Simulation summary

- CsC4O3N2H4Br [P21/c]: DFT (r2SCAN) elongation ratio of the Wulff shape 1.122, equilibrium crystal shape (ECS) flatness 1.69, percentage of total facet area from the dominant form in the equilibrium morphology 35 %, weighted surface energy of the Wulff shape 0.13 J m-2, formation energy of a 5-nanometer particle -0.758 eV/atom, particle sphericity from the Wulff construction 0.84